Computed values

Compound; Case; Method; Remark; C_Q(¹⁷O) [MHz]
amorphous InGaZnO4; "O atom (bonded to 1 In, 1 Ga and 2 Zn; 3.16 Å from the defect) at interstitial H (charge +1; as a hydroxyl; nearest metals Ga at 2.4 Å, Ga at 2.5 Å, Zn at 2.7 Å, Ga at 3.0 Å and Ga at 3.1 Å)"; HSE06 on r2SCAN geometries; "such values missed their lab check; a learned potential made the glass"; 2.73